Relaxed structures from a DFT study of F on O's site next to Ti on Hf's site in HfZrO4 (Pc); polar orthorhombic phase, Hf and Zr in alternate (001) planes, on the O site with 1 Hf and 2 Zr at a mean 2.11 Å

They can include metastable forms, forms that only their symmetry keeps from distorting, and reference structures, such as a clean host or a free molecule. Many lattices were held, and may come from another functional. Learned potentials proposed many of the starting structures, and made any amorphous part.

A supercell with the defect (1 F, 23 Hf, 95 O, 1 Ti and 24 Zr atoms, charge +2, net moment 1 μB), relaxed in HSE06:
144
Lattice="-5.2731 -10.1022 5.0861 -5.25 5.0511 -10.1482 5.2808 -5.0511 -10.1641" pbc="T T T"
Zr -0.11 -1.171 -17.772
O -1.38 -4.848 -16.482
O -1.378 0.193 -16.526
O -0.693 -2.183 -15.967
Hf -2.425 -6.159 -15.196
Hf 0.204 -3.858 -15.227
Hf -2.421 -1.169 -15.238
O -1.201 -4.88 -13.971
O -3.81 -0.189 -13.973
O -1.174 0.179 -13.985
O -3.853 -5.257 -13.929
O -1.96 -7.243 -13.433
O -4.549 -2.878 -13.425
O 0.741 -2.866 -13.425
O -1.904 -2.184 -13.436
F -4.58 -7.922 -13.295
Zr -0.142 -6.236 -12.676
Zr 2.498 -3.872 -12.705
Zr -2.776 -3.846 -12.663
Zr -0.137 -1.179 -12.692
Zr -2.774 1.176 -12.694
Zr -2.696 -8.95 -12.644
Zr -5.458 -6.12 -12.625
O -4.008 -10.279 -11.42
O -1.387 -9.93 -11.391
O -4.041 -5.208 -11.379
O 1.245 -5.223 -11.421
O -1.4 -4.872 -11.411
O 3.899 -4.879 -11.42
O -4.027 -0.174 -11.412
O -1.395 0.186 -11.417
O -3.34 -7.897 -10.887
O -0.715 -7.258 -10.891
O -5.975 -7.24 -10.869
O 2.011 -2.853 -10.873
O -3.339 -2.839 -10.871
O -5.978 -2.193 -10.863
O -0.688 -2.198 -10.881
O -3.351 2.216 -10.896
Hf 2.827 -6.238 -10.161
Hf -5.069 1.175 -10.151
Hf -2.431 -11.296 -10.123
Hf -5.056 -8.916 -10.141
Hf 0.201 -8.915 -10.143
Hf -2.439 -6.225 -10.135
Hf 0.206 -3.872 -10.147
Hf -5.065 -3.846 -10.111
Hf -2.432 -1.167 -10.143
O 4.164 -4.84 -8.967
O -3.804 -10.276 -8.881
O -1.165 -9.927 -8.874
O -3.811 -5.221 -8.868
O 1.485 -5.208 -8.897
O -6.463 -4.865 -8.872
O -1.16 -4.877 -8.892
O -3.822 -0.172 -8.886
O -6.453 0.184 -8.876
O -1.188 0.184 -8.888
O 0.735 -7.913 -8.357
O -1.91 -7.247 -8.358
O 3.359 -7.198 -8.358
O 0.739 -2.846 -8.376
O -1.918 -2.186 -8.355
O -4.534 2.212 -8.372
O -1.879 -12.29 -8.322
O -4.537 -7.922 -8.34
O -7.181 -7.236 -8.349
O -4.557 -2.859 -8.333
O -7.198 -2.186 -8.337
Zr -0.093 -11.29 -7.644
Zr -2.76 -8.932 -7.586
Zr 2.501 -8.895 -7.614
Zr -5.416 -6.249 -7.598
Zr -0.145 -6.24 -7.61
Zr -8.04 -3.891 -7.648
Zr -2.784 -3.861 -7.591
Zr 2.492 -3.846 -7.617
Zr -5.428 -1.176 -7.596
Zr -0.162 -1.189 -7.6
Zr -2.783 1.181 -7.606
O -4.042 -10.285 -6.322
O 1.251 -10.297 -6.327
O -1.386 -10.063 -6.31
O -9.357 -5.22 -6.326
O -4.065 -5.23 -6.318
O 1.229 -5.235 -6.345
O -6.736 -4.86 -6.306
O -1.418 -4.889 -6.333
O -4.056 -0.178 -6.328
O -1.417 0.176 -6.333
O -0.45 -12.526 -5.765
O -3.344 -7.923 -5.791
O 1.919 -7.911 -5.795
O -0.736 -7.291 -5.823
O -5.989 -7.236 -5.784
O 1.908 -2.854 -5.825
O -3.395 -2.84 -5.798
O -6.097 -2.233 -5.801
O -0.74 -2.215 -5.808
O -3.347 2.193 -5.785
O -8.801 -2.856 -5.67
Ti 0.128 -14.219 -5.179
Hf -5.094 -8.923 -5.077
Hf 0.193 -8.923 -5.069
Hf -2.459 -6.232 -5.065
Hf -5.098 -3.874 -5.057
Hf 0.178 -3.89 -5.083
Hf -2.465 -1.176 -5.073
Hf -2.499 -11.259 -5.007
Hf -7.723 -6.24 -5.04
O -3.835 -10.278 -3.808
O -1.223 -9.885 -3.8
O -3.831 -5.229 -3.804
O -9.104 -5.123 -3.841
O -6.451 -4.88 -3.781
O -1.194 -4.875 -3.817
O -3.841 -0.18 -3.81
O -1.2 0.171 -3.813
O -1.884 -12.263 -3.266
O -4.569 -7.924 -3.273
O -1.933 -7.216 -3.264
O -4.579 -2.867 -3.27
O 0.709 -2.88 -3.301
O -1.94 -2.183 -3.277
O -7.207 -7.213 -3.25
Zr -0.172 -1.224 -2.561
Zr -2.809 -8.884 -2.52
Zr -5.406 -6.245 -2.513
Zr -0.152 -6.232 -2.532
Zr -2.79 -3.873 -2.53
O -4.054 -10.283 -1.251
O -1.418 -9.916 -1.251
O -1.412 -4.869 -1.258
O -4.044 -5.227 -1.241
O -3.364 -7.9 -0.722
O -5.988 -7.254 -0.704
O -3.359 -2.848 -0.72
O -0.73 -2.206 -0.739
Hf -2.463 -11.299 0.012
Hf -5.097 -8.935 0.009
Hf -2.454 -6.224 0.004
O -3.835 -10.297 1.272
O -3.829 -5.231 1.282
O -4.536 -7.931 1.793
